Ba<sub>2</sub>F<sub>10</sub>Mn<sub>3</sub> [C2/m]; DFT (r2SCAN); magnetic moment per atom: 0.00 Bohr magnetons per atom